Calculated properties

## ZrOsAs [P$\bar{6}$2m], (10$\bar{1}$0) facet, t$_{film}$ = 22.7 Å
HSE06 hybrid DFT results
electron work function: 3.79 eV

## L12 Fe$_{3}$Ni, (111) facet, t$_{film}$ = 6.0 Å
DFT (PBEsol) results
surface energy σ: 2.56 J/m2

## ScPd$_{4}$Ga$_{2}$Al [R$\bar{3}$m]
DFT (PBEsol) results
formation energy: -0.82 eV per atom

## Al4AsSb3 [I-42m], neutral As interstitial, 32-atom cell, from the pure elements
rev-vdW-DF2 results
remark: doubtful: it includes the strain energy of another functional's geometry
formation energy: 2.51 eV

## TaVPt6 [P4/mmm], neutral V-on-Ta antisite, 32-atom cell, from the pure elements
DFT (PBEsol) results
formation energy: 0.60 eV

## VAu$_{3}$ [P6$_{3}$/mmc], (0001) facet, t$_{film}$ = 4.6 Å
PBEsol+SOC results
remark: not the ground state
electron work function: 4.95 eV

## MgZn4Se4Te [Imm2], (100) surface, 8.2 Å film
HSEsol results
EA: 3.49 eV

## Hf3Zr2Se6Te4 [P3m1], neutral Se vacancy (site 1 of 6), 45-atom cell, from the pure elements
OFR2 results
remark: doubtful: it includes the strain energy of another functional's geometry
formation energy: 3.74 eV

## Zn2SnO4 [Cmmm], (110) surface, 9.6 Å film
rigid-ion Morse (force field) results
surface energy σ: 0.84 J/m2

## Hf$_{6}$ZnSn$_{2}$ [P$\bar{6}$2m], (10$\bar{1}$0) facet, t$_{film}$ = 19.8 Å
r2SCAN+SOC results
density of electronic states g(E) within roughly 0.2 eV on either side of the Fermi level: 0.854 states/eV per atom

## wolframite-type GaTaO$_{4}$ [P2/c], (001) facet, t$_{film}$ = 7.4 Å
r2SCAN meta-GGA results
EA: 3.62 eV

## cubic CrN, (001) facet, t$_{film}$ = 4.1 Å
DFT-LDA results
remark: not the ground state; doubtful: it includes the strain energy of another functional's geometry
surface energy σ: 0.97 J/m2

## Mg$_{2}$RuIn [P6$_{3}$/mmc]
r2SCAN meta-GGA results
volume: 19.3 Å3/atom

## SnGe3SeSTe2 [Pm, monoclinic]
r2SCAN meta-GGA results
remark: doubtful: it includes the strain energy of another functional's geometry
formation energy: -0.13 eV per atom

## VMoNbS$_{6}$, neutral missing sulfur atom ($\mathrm{Va_{S}}$) (next to 1 Mo and 2 Nb) in a sheet, pure-element reservoirs, 27-atom supercell
r2SCAN+rVV10 results
formation energy: 3.04 eV

## Cd$_{2}$Si$_{2}$AsP$_{3}$ [C2]
HSE06 hybrid DFT results
directional harmonic mean hole mass ⟨1/m$_{h}$*⟩⁻¹: 0.264 m_e